Relaxed structures from a DFT study of Se on N's site at the threading mixed (a+c) dislocation in GaN (P63mc)

They can include metastable forms and reference structures, such as a clean host or a free molecule. Learned potentials proposed many of the starting structures, and made any amorphous part.

The defect in the dipole's cell (Ga336N335Se, charge +1), relaxed in r2SCAN:
672
Lattice="19.2073 -19.3712 2.4399 18.9034 19.3712 -3.2153 0 0 10.3674" pbc="T T T"
N 16.96 11.991 -1.864
N 21.713 9.21 -1.774
N 20.181 11.978 -1.751
N 23.345 11.99 -1.79
N 15.615 14.836 -1.732
Ga 13.66 10.167 -1.579
N 18.8 14.761 -1.645
N 21.957 14.757 -1.628
Ga 28.038 7.449 -1.504
Ga 26.45 10.161 -1.37
N 20.666 17.538 -1.412
N 17.504 17.593 -1.403
Ga 16.893 10.104 -1.278
Ga 15.333 12.913 -1.299
Ga 24.91 7.423 -1.198
Ga 23.303 10.154 -1.177
Ga 24.947 12.912 -1.182
Ga 26.612 4.719 -1.12
Ga 18.547 7.343 -1.144
Ga 21.757 7.383 -1.085
Ga 20.12 10.124 -1.146
Ga 18.592 12.888 -1.117
Ga 21.789 12.901 -1.082
Ga 20.333 4.609 -0.914
Ga 23.507 4.644 -0.936
Ga 17.301 15.718 -0.943
Ga 20.421 15.674 -0.916
Ga 28.572 2.1 -0.778
Ga 25.452 1.911 -0.689
Ga 19.146 18.473 -0.683
Ga 35.391 1.064 -0.601
Ga 32.175 1.359 -0.59
Ga 19.138 1.823 -0.626
Ga 22.296 1.865 -0.632
Ga 30.315 -0.495 -0.458
N 32.567 4.797 -0.365
Ga 24.204 -0.886 -0.325
Ga 27.348 -0.812 -0.337
N 7.085 4.636 -0.284
Ga 12.854 0.537 -0.129
Ga 34.178 3.822 -0.095
N 10.358 4.572 -0.12
N 8.858 7.385 -0.077
Ga 26.134 -3.634 0.012
Ga 9.892 0.84 0.03
Ga 6.748 0.912 0.041
Ga 3.591 0.924 0.061
N 10.512 10.193 0.071
Ga 29.345 -3.566 0.224
N 12.118 7.321 0.203
Ga 16.783 -3.798 0.312
Ga 5.453 3.696 0.264
Ga 8.661 3.662 0.327
N 29.546 4.805 0.275
N 13.718 4.408 0.393
Ga 7.207 6.463 0.445
N 27.974 7.472 0.436
N 13.716 10.187 0.396
Ga 31.177 -6.314 0.648
Ga 11.931 3.572 0.551
Ga 10.427 6.408 0.627
N 15.326 7.286 0.58
N 26.403 10.183 0.574
N 12.2 -4.774 0.721
Ga 31.186 4.112 0.726
N 24.888 7.417 0.747
N 16.919 10.117 0.687
N 15.383 12.957 0.653
Ga 15.391 -6.585 0.829
N 26.589 4.691 0.821
N 18.565 7.327 0.819
Ga 12.076 9.2 0.84
N 20.116 10.133 0.81
N 23.278 10.165 0.773
N 18.579 12.919 0.842
N 24.897 12.946 0.766
N 10.64 -7.439 0.882
N 17.128 4.505 0.921
Ga 29.6 6.614 0.89
N 21.759 7.372 0.869
N 21.755 12.928 0.871
N 20.362 4.578 1.045
N 23.522 4.619 1.015
Ga 13.672 6.285 1.005
Ga 13.682 12.058 1.04
N 17.183 15.742 0.999
N 20.351 15.708 1.038
Ga 13.838 -9.267 1.072
N 33.578 -1.528 1.136
Ga 28.015 9.276 1.063
N 7.553 -7.391 1.236
Ga 13.841 -4.062 1.181
N 28.646 2.016 1.174
Ga 15.27 9.172 1.177
Ga 12.272 -6.584 1.332
N 9.231 -4.669 1.266
N 16.013 1.635 1.347
N 19.168 1.779 1.333
N 22.333 1.831 1.325
N 25.497 1.871 1.27
Ga 26.497 6.535 1.319
Ga 24.878 9.248 1.343
N 19.077 18.504 1.269
N 35.399 1.096 1.356
N 32.247 1.376 1.353
Ga 28.186 3.844 1.419
Ga 16.95 6.398 1.398
Ga 18.514 9.19 1.401
Ga 16.947 11.963 1.355
Ga 23.347 11.988 1.444
Ga 15.533 14.759 1.425
Ga 10.688 -9.239 1.5
N 6.176 -4.611 1.498
Ga 33.547 -3.371 1.474
N 30.308 -0.513 1.461
Ga 20.19 6.446 1.547
Ga 23.37 6.476 1.521
Ga 21.719 9.22 1.456
Ga 20.168 11.97 1.474
N 11.208 -1.987 1.561
N 24.24 -0.925 1.63
N 27.381 -0.857 1.615
Ga 15.609 3.506 1.583
Ga 18.747 14.737 1.594
Ga 21.929 14.742 1.605
N 8.072 -1.852 1.684
N 14.766 -1.366 1.7
N 17.901 -1.058 1.718
N 21.078 -0.966 1.657
Ga 18.809 3.65 1.741
Ga 25.133 3.731 1.687
Ga 9.165 -6.505 1.779
Ga 10.834 -3.824 1.847
N 4.918 -1.833 1.766
Ga 35.269 -0.752 1.819
N 12.836 0.567 1.8
Ga 21.995 3.695 1.769
N 34.147 3.893 1.837
Ga 17.482 17.549 1.832
Ga 20.637 17.517 1.817
N 23.015 -3.71 1.935
Ga 32.108 -0.512 1.947
N 19.862 -3.75 2.013
N 26.217 -3.67 1.974
N 3.612 0.946 2.015
N 6.77 0.939 1.995
N 9.906 0.881 1.98
Ga 23.967 0.95 2.046
Ga 27.157 1.034 1.993
N 23.079 -14.723 2.125
Ga 7.78 -3.709 2.136
Ga 17.67 0.828 2.1
Ga 20.804 0.909 2.075
Ga 30.365 1.541 2.06
N 19.918 -14.706 2.199
N 24.827 -11.972 2.244
N 23.263 -9.225 2.25
N 21.613 -6.486 2.178
N 24.802 -6.46 2.152
N 16.763 -3.883 2.248
N 29.498 -3.55 2.19
Ga 14.657 0.575 2.245
Ga 33.864 2.049 2.155
N 5.475 3.719 2.221
N 21.634 -11.975 2.268
N 26.478 -9.204 2.299
N 28.04 -6.4 2.281
Ga 4.66 -3.692 2.262
N 8.691 3.697 2.289
N 16.794 -14.64 2.399
N 18.477 -11.96 2.436
N 20.089 -9.244 2.355
N 18.465 -6.537 2.366
Ga 19.55 -1.884 2.434
Ga 22.709 -1.839 2.377
Ga 25.875 -1.787 2.372
Ga 29.057 -1.651 2.363
Ga 12.885 -1.405 2.404
Ga 9.718 -1.004 2.384
N 7.227 6.481 2.404
Ga 19.64 -18.434 2.546
Ga 16.391 -2.036 2.528
Ga 3.383 -0.918 2.502
Ga 6.542 -0.93 2.455
N 11.967 3.596 2.511
N 31.058 3.756 2.537
N 16.932 -9.253 2.618
N 31.324 -6.282 2.646
N 10.463 6.426 2.593
Ga 21.49 -15.674 2.732
Ga 21.476 -4.623 2.68
Ga 24.644 -4.587 2.651
Ga 11.572 1.698 2.711
Ga 8.397 1.817 2.724
Ga 2.074 1.86 2.748
Ga 5.231 1.852 2.716
N 15.333 -11.929 2.758
Ga 23.224 -7.372 2.83
N 15.333 -6.558 2.767
Ga 27.894 -4.507 2.767
N 29.541 6.539 2.828
N 12.115 9.193 2.813
Ga 18.359 -15.641 2.854
Ga 20.068 -12.904 2.946
Ga 23.224 -12.905 2.85
Ga 21.692 -10.149 2.933
Ga 24.866 -10.129 2.898
Ga 20.079 -7.407 2.944
Ga 26.425 -7.333 2.871
Ga 18.379 -4.683 2.852
Ga 7.105 4.609 2.937
Ga 32.666 4.694 2.886
Ga 28.071 -10.125 3.014
N 13.781 -9.237 3.011
N 13.722 -3.776 2.998
N 13.735 6.295 2.983
N 27.967 9.242 3.003
N 13.721 12.064 3.015
Ga 18.549 -10.153 3.118
Ga 29.654 -7.283 3.085
Ga 10.364 4.527 3.093
Ga 8.844 7.365 3.138
N 15.304 9.171 3.15
Ga 16.942 -12.866 3.187
N 12.197 -11.89 3.206
Ga 16.961 -7.436 3.231
Ga 31.3 -4.402 3.233
N 12.209 -6.526 3.271
Ga 15.312 -4.719 3.323
N 33.178 -3.506 3.306
N 26.445 6.486 3.262
N 24.851 9.23 3.29
Ga 10.471 10.166 3.271
N 16.961 11.989 3.321
Ga 15.409 -10.134 3.45
N 10.631 -9.206 3.441
N 28.094 3.743 3.358
N 16.977 6.379 3.364
Ga 12.078 7.291 3.412
N 18.528 9.19 3.362
N 21.712 9.212 3.409
N 20.176 11.983 3.432
N 23.342 11.992 3.394
N 15.481 14.826 3.369
N 15.539 3.519 3.518
Ga 29.69 4.751 3.525
N 20.18 6.423 3.503
N 23.337 6.444 3.471
Ga 13.828 -12.785 3.604
N 25.069 3.676 3.633
Ga 13.754 4.412 3.629
Ga 13.671 10.157 3.613
N 18.737 14.768 3.551
N 21.936 14.76 3.558
Ga 13.835 -7.441 3.668
N 9.103 -6.463 3.722
N 35.183 -0.763 3.744
N 18.766 3.62 3.699
N 21.946 3.653 3.722
Ga 28.037 7.45 3.681
N 10.735 -3.738 3.782
Ga 15.292 7.284 3.791
Ga 26.45 10.162 3.814
N 20.648 17.538 3.771
N 17.472 17.572 3.786
Ga 12.261 -10.101 3.872
N 32.096 -0.536 3.86
Ga 16.895 10.103 3.901
Ga 15.344 12.931 3.865
Ga 12.349 -4.727 3.968
N 17.621 0.788 4.049
N 20.751 0.86 4.028
N 23.906 0.895 4.001
N 27.091 0.972 3.955
N 30.296 1.369 3.999
Ga 18.548 7.343 4.039
Ga 24.91 7.423 3.985
Ga 20.119 10.126 4.036
Ga 23.302 10.155 4.006
Ga 24.944 12.913 4.002
Ga 10.706 -7.415 4.127
N 7.707 -3.659 4.081
N 33.855 2.108 4.104
Ga 17.081 4.552 4.135
Ga 26.613 4.717 4.065
Ga 21.757 7.383 4.099
Ga 18.584 12.89 4.067
Ga 21.785 12.903 4.102
N 4.594 -3.651 4.212
N 14.619 0.547 4.178
Ga 23.508 4.644 4.248
Ga 17.16 15.699 4.204
N 22.659 -1.89 4.331
N 25.828 -1.844 4.328
N 28.984 -1.746 4.324
Ga 33.533 -1.615 4.252
N 12.828 -1.328 4.339
N 9.655 -0.951 4.343
Ga 20.334 4.609 4.269
Ga 20.384 15.674 4.26
N 19.5 -1.938 4.388
N 6.477 -0.883 4.409
Ga 28.585 2.094 4.408
N 19.655 -18.404 4.502
Ga 7.578 -7.387 4.478
Ga 9.26 -4.692 4.511
N 16.388 -2.115 4.478
N 3.319 -0.879 4.454
Ga 25.456 1.911 4.494
Ga 19.114 18.46 4.499
N 21.426 -4.665 4.63
N 24.614 -4.623 4.609
Ga 35.371 1.026 4.598
Ga 32.208 1.297 4.605
Ga 15.988 1.71 4.57
Ga 19.139 1.822 4.557
Ga 22.299 1.864 4.551
N 21.503 -15.653 4.685
Ga 6.166 -4.625 4.735
N 27.88 -4.556 4.732
Ga 30.32 -0.497 4.735
N 11.507 1.783 4.668
N 2.017 1.894 4.7
N 5.181 1.889 4.669
N 8.355 1.863 4.679
N 18.357 -15.612 4.802
N 23.23 -12.891 4.804
N 23.203 -7.39 4.784
N 26.426 -7.352 4.836
N 18.302 -4.741 4.795
Ga 11.155 -2.074 4.795
N 32.566 4.789 4.82
N 20.056 -12.889 4.894
N 21.675 -10.149 4.883
N 24.868 -10.128 4.855
N 20.034 -7.429 4.89
Ga 8.04 -1.884 4.911
Ga 14.736 -1.285 4.938
Ga 17.88 -0.996 4.94
Ga 21.051 -0.926 4.884
Ga 24.209 -0.888 4.858
Ga 27.35 -0.808 4.852
N 7.081 4.63 4.898
N 28.092 -10.128 4.977
Ga 4.889 -1.854 4.996
N 16.909 -12.847 5.127
N 18.511 -10.155 5.062
N 29.685 -7.308 5.055
Ga 12.854 0.536 5.054
Ga 34.176 3.809 5.085
N 10.357 4.568 5.063
N 8.85 7.368 5.102
N 16.892 -7.469 5.173
N 31.274 -4.393 5.216
Ga 19.848 -3.71 5.245
Ga 22.987 -3.677 5.16
Ga 26.174 -3.634 5.181
Ga 9.891 0.839 5.213
Ga 3.588 0.923 5.245
Ga 6.746 0.911 5.225
N 10.491 10.141 5.238
Ga 18.139 -17.462 5.273
N 15.194 -4.811 5.26
Ga 19.971 -14.736 5.437
Ga 23.116 -14.748 5.355
N 15.351 -10.156 5.39
Ga 21.61 -6.461 5.411
Ga 24.781 -6.437 5.378
Ga 29.426 -3.537 5.356
Ga 5.45 3.692 5.448
N 12.117 7.313 5.386
N 13.756 -12.839 5.543
Ga 21.663 -11.984 5.502
Ga 24.836 -11.981 5.47
Ga 23.267 -9.216 5.48
Ga 26.46 -9.202 5.52
Ga 27.995 -6.393 5.509
Ga 16.785 -3.799 5.495
Ga 8.659 3.659 5.51
N 29.549 4.798 5.463
Ga 16.866 -14.685 5.642
Ga 20.114 -9.234 5.592
N 13.76 -7.478 5.608
Ga 18.486 -6.508 5.607
N 13.718 4.404 5.576
Ga 7.201 6.453 5.629
N 27.976 7.469 5.62
N 13.713 10.183 5.587
Ga 18.527 -11.975 5.676
Ga 11.931 3.568 5.734
N 12.198 -10.134 5.811
Ga 31.244 -6.35 5.826
Ga 10.425 6.402 5.81
N 15.325 7.281 5.764
N 26.404 10.182 5.758
N 15.412 12.924 5.844
Ga 16.978 -9.262 5.86
N 12.2 -4.773 5.905
Ga 31.187 4.094 5.91
N 24.89 7.415 5.931
N 16.926 10.095 5.867
Ga 15.396 -11.965 6
Ga 15.391 -6.584 6.013
N 26.592 4.686 6.006
N 18.568 7.32 6.002
Ga 12.073 9.188 6.026
N 20.119 10.128 5.994
N 23.28 10.164 5.956
N 18.586 12.911 6.03
N 24.899 12.945 5.95
N 10.64 -7.437 6.066
Ga 32.996 -3.592 6.083
N 17.128 4.503 6.105
Ga 29.601 6.609 6.074
N 21.761 7.37 6.053
N 21.759 12.926 6.055
N 33.495 -1.663 6.187
N 20.363 4.576 6.229
N 23.523 4.618 6.199
Ga 13.672 6.28 6.189
Ga 28.016 9.274 6.246
Ga 13.668 12.062 6.233
N 17.213 15.732 6.175
N 20.37 15.711 6.214
Ga 13.838 -9.265 6.256
Ga 12.266 -11.926 6.45
N 7.551 -7.389 6.42
N 9.228 -4.668 6.45
Ga 13.842 -4.061 6.364
N 28.65 2 6.359
Ga 15.269 9.167 6.361
Ga 12.272 -6.583 6.516
N 35.369 1.036 6.549
N 32.245 1.335 6.541
N 16.012 1.634 6.531
N 19.167 1.779 6.516
N 22.332 1.831 6.508
N 25.498 1.868 6.453
Ga 26.499 6.531 6.502
Ga 24.88 9.246 6.527
Ga 16.966 11.925 6.537
N 19.082 18.504 6.451
Ga 28.189 3.833 6.602
Ga 16.95 6.395 6.582
Ga 18.52 9.179 6.586
Ga 21.722 9.218 6.64
Ga 23.35 11.986 6.628
Ga 10.688 -9.238 6.684
N 6.168 -4.61 6.682
N 11.207 -1.987 6.744
N 30.314 -0.561 6.662
Ga 20.192 6.442 6.731
Ga 23.371 6.475 6.705
Ga 20.176 11.964 6.659
Ga 15.696 14.663 6.685
N 21.074 -0.965 6.841
N 24.233 -0.925 6.812
N 27.371 -0.865 6.803
Ga 15.607 3.505 6.765
Ga 18.785 14.736 6.76
Ga 21.94 14.742 6.786
N 8.068 -1.851 6.867
N 4.91 -1.833 6.95
N 14.764 -1.367 6.883
N 17.9 -1.058 6.901
Ga 18.809 3.649 6.925
Ga 25.134 3.729 6.87
Ga 9.164 -6.505 6.963
Ga 10.833 -3.824 7.031
Ga 35.156 -0.852 6.951
N 12.835 0.566 6.983
Ga 21.996 3.695 6.953
N 34.146 3.876 7.016
Ga 20.643 17.518 6.998
Ga 17.486 17.555 7.003
N 23.002 -3.71 7.114
N 26.177 -3.674 7.14
Ga 32.135 -0.58 7.103
N 18.077 -17.433 7.223
N 19.857 -3.749 7.195
N 3.606 0.944 7.199
N 6.767 0.938 7.179
N 9.905 0.881 7.164
Ga 23.964 0.95 7.229
Ga 27.152 1.029 7.181
Ga 30.363 1.49 7.237
N 23.076 -14.725 7.309
N 24.792 -6.464 7.336
Ga 7.776 -3.709 7.319
N 29.386 -3.613 7.31
Ga 17.669 0.828 7.283
Ga 20.802 0.91 7.259
Ga 33.857 2.027 7.338
N 19.913 -14.71 7.385
N 24.823 -11.978 7.426
N 23.259 -9.229 7.433
N 21.608 -6.487 7.362
N 16.762 -3.883 7.431
Ga 4.647 -3.692 7.444
Ga 14.656 0.575 7.429
N 5.471 3.716 7.405
N 21.631 -11.978 7.452
N 20.087 -9.245 7.538
N 26.469 -9.218 7.481
N 18.463 -6.538 7.55
N 28.016 -6.425 7.474
N 8.69 3.695 7.473
N 16.791 -14.644 7.583
N 18.475 -11.962 7.62
Ga 19.547 -1.884 7.617
Ga 22.702 -1.839 7.561
Ga 25.858 -1.79 7.557
Ga 29.032 -1.676 7.55
Ga 12.884 -1.405 7.587
Ga 9.716 -1.004 7.568
Ga 6.537 -0.931 7.638
N 7.222 6.473 7.588
Ga 19.636 -18.437 7.732
Ga 16.389 -2.036 7.712
Ga 3.371 -0.92 7.684
N 11.967 3.595 7.694
N 31.068 3.753 7.724
N 16.931 -9.254 7.802
N 31.251 -6.408 7.775
Ga 24.614 -4.592 7.835
N 10.461 6.422 7.777
Ga 21.487 -15.676 7.917
N 15.331 -11.932 7.941
Ga 21.467 -4.624 7.864
Ga 27.782 -4.527 7.947
Ga 11.571 1.697 7.895
Ga 5.227 1.85 7.899
Ga 8.396 1.815 7.907
Ga 2.065 1.854 7.93
Ga 18.353 -15.65 8.039
Ga 23.221 -12.909 8.034
Ga 23.216 -7.377 8.015
N 15.332 -6.558 7.951
Ga 18.376 -4.684 8.035
N 29.543 6.537 8.012
N 12.108 9.187 7.998
Ga 20.065 -12.908 8.13
Ga 21.688 -10.152 8.117
Ga 24.858 -10.137 8.083
Ga 20.076 -7.409 8.128
Ga 26.403 -7.353 8.061
Ga 7.102 4.605 8.122
Ga 32.672 4.693 8.066
Ga 28.055 -10.154 8.198
N 13.78 -9.239 8.195
N 13.721 -3.777 8.181
N 13.734 6.294 8.167
N 27.968 9.241 8.187
N 13.691 12.088 8.205
Ga 18.547 -10.155 8.302
Ga 29.61 -7.377 8.281
Ga 10.363 4.525 8.277
Ga 8.838 7.356 8.324
N 15.3 9.177 8.333
Ga 16.94 -12.87 8.371
N 12.198 -11.893 8.39
Ga 16.96 -7.437 8.415
Ga 30.772 -4.623 8.365
N 26.444 6.487 8.445
N 12.21 -6.527 8.454
Ga 15.311 -4.719 8.507
Se 32.967 -3.524 8.5
N 28.091 3.745 8.539
N 16.975 6.38 8.547
N 18.526 9.191 8.547
N 24.851 9.229 8.473
Ga 10.455 10.147 8.466
Ga 15.408 -10.137 8.633
N 10.632 -9.207 8.625
Ga 12.077 7.289 8.597
N 15.538 3.519 8.701
Ga 29.694 4.747 8.704
N 20.18 6.423 8.688
N 23.337 6.444 8.655
Ga 13.828 -12.791 8.787
N 25.068 3.676 8.817
Ga 13.754 4.413 8.813
Ga 13.835 -7.443 8.852
N 9.104 -6.464 8.906
N 35.198 -0.737 8.918
N 18.765 3.621 8.882
N 21.945 3.653 8.906
N 10.736 -3.738 8.966
Ga 15.29 7.288 8.974
Ga 12.261 -10.103 9.056
N 32.106 -0.467 9.051
N 27.082 0.972 9.14
Ga 12.35 -4.728 9.151
N 17.62 0.788 9.232
N 20.749 0.861 9.212
N 23.902 0.896 9.185
N 30.273 1.374 9.172
Ga 10.707 -7.416 9.311
N 7.71 -3.659 9.264
N 33.855 2.124 9.29
Ga 17.08 4.553 9.318
N 4.601 -3.65 9.394
N 14.619 0.548 9.362
N 22.654 -1.89 9.515
N 25.817 -1.844 9.511
N 28.978 -1.753 9.497
N 12.828 -1.327 9.522
N 9.656 -0.951 9.527
N 19.497 -1.938 9.572
Ga 33.569 -1.399 9.608
N 3.323 -0.877 9.637
N 6.479 -0.883 9.593
N 19.645 -18.416 9.686
Ga 7.58 -7.389 9.661
Ga 9.261 -4.693 9.694
N 16.387 -2.115 9.662
N 21.415 -4.666 9.814
N 24.584 -4.626 9.792
Ga 15.987 1.711 9.754
N 21.498 -15.658 9.869
Ga 6.171 -4.626 9.918
N 27.785 -4.556 9.913
N 11.507 1.784 9.852
N 2.021 1.895 9.883
N 5.184 1.891 9.853
N 8.356 1.865 9.863
N 18.349 -15.631 9.985
N 23.226 -12.894 9.988
N 24.862 -10.134 10.039
N 23.195 -7.394 9.969
N 26.409 -7.363 10.022
N 18.298 -4.742 9.979
Ga 11.156 -2.074 9.979
N 20.053 -12.896 10.078
N 21.671 -10.152 10.067
N 20.03 -7.431 10.074
Ga 8.041 -1.884 10.095
Ga 14.735 -1.284 10.122
Ga 17.878 -0.996 10.124
Ga 21.047 -0.925 10.068
N 18.509 -10.158 10.246
N 28.078 -10.15 10.162
N 29.643 -7.379 10.247
N 30.872 -4.596 10.249
Ga 4.892 -1.854 10.178
N 16.908 -12.854 10.311
Ga 22.972 -3.677 10.347
Ga 18.117 -17.49 10.445
N 16.891 -7.47 10.357
N 15.193 -4.812 10.444
Ga 19.842 -3.709 10.43
Ga 23.113 -14.751 10.539
Ga 19.963 -14.745 10.619
N 15.351 -10.158 10.574
Ga 21.606 -6.462 10.595
Ga 24.773 -6.438 10.562
N 13.759 -12.841 10.726
Ga 21.66 -11.988 10.686
Ga 24.833 -11.985 10.654
Ga 23.264 -9.219 10.664
Ga 26.456 -9.208 10.705
Ga 27.986 -6.396 10.678
Ga 16.863 -14.695 10.823
Ga 20.112 -9.236 10.776
N 13.76 -7.479 10.792
Ga 18.484 -6.509 10.791
Ga 18.526 -11.979 10.859
N 12.198 -10.136 10.994
Ga 16.978 -9.263 11.044
Ga 15.398 -11.966 11.183
Ga 12.267 -11.929 11.633
N 18.091 -17.42 12.397
